r2SCAN predicts that MnNi2Zn (Fm-3m) has a magnetic moment on the manganese atom of 3.63 μB, a magnetic moment on the nickel atom of 0.74 μB and a magnetic moment on the zinc atom of -0.05 μB.